DFT results

## titanium disilicide (space group Fddd), random substitution of titanium by zirconium, 11.9 defects per 100 lattice sites, i.e. 36% of the Ti sublattice, static lattice, directionally averaged
PBEsol + Kubo-Greenwood results
remark: the extrapolation to zero broadening is over 20% unsure; may be somewhat high, as the method gives the perfect crystal a resistivity too
residual (zero-temperature) resistivity: 4.4 μΩ cm
specific residual resistivity of the defects ρ_0/c: 0.37 μΩ cm per % of sites

## aluminum (space group Fm3̄m), random substitution of aluminum by tin, defect-to-lattice-site ratio 25.0:100, frozen ions, orientationally averaged
r2SCAN + Kubo-Greenwood on PBEsol geometries results
remark: the lattice partly rebuilt itself on relaxing; a cell changed shape, which a film might not allow
residual (zero-temperature) resistivity: 20.0 μΩ cm
specific residual resistivity of the defects ρ_0/c: 0.80 μΩ cm per % of sites

## nickel monoaluminide (space group Pm3̄m), random substitution of aluminum by silicon, 25.0 defects per 100 lattice sites, i.e. 50% of the Al sublattice, static lattice, directionally averaged
LDA + Kubo-Greenwood on PBEsol geometries results
residual (zero-temperature) resistivity: 12.9 μΩ cm
specific residual resistivity of the defects ρ_0/c: 0.52 μΩ cm per % of sites

## ruthenium (space group P6₃/mmc), random substitution of ruthenium by zinc, defect-to-lattice-site ratio 12.0:100, frozen ions, orientationally averaged
PBEsol + Kubo-Greenwood results
residual (zero-temperature) resistivity: 64.9 μΩ cm
specific residual resistivity of the defects ρ_0/c: 5.4 μΩ cm per % of sites

## CuAl2 (space group I4/mcm), randomly placed Ag atoms on Al sites, 11.9 per 100 lattice sites, or 18% of the Al sites, atoms at rest, averaged over directions
PBEsol + Kubo-Greenwood results
residual (zero-temperature) resistivity: 28.5 μΩ cm
specific residual resistivity of the defects ρ_0/c: 2.4 μΩ cm per % of sites

## rhodium (space group Fm3̄m), random substitution of rhodium by magnesium, defect-to-lattice-site ratio 5.8:100, frozen ions, orientationally averaged
PBEsol + Kubo-Greenwood results
residual (zero-temperature) resistivity: 19.2 μΩ cm
specific residual resistivity of the defects ρ_0/c: 3.3 μΩ cm per % of sites